1. Si11Sn in P3m1, in the GeSi11 lattice: DFT-HSE06 average DOS within approximately ±0.4 eV of the Fermi level 0.051 states/eV per atom
2. MoNb5 in Cmmm: PET-OMat-S (machine-learned potential) mean atomic volume 17.8 Å3/atom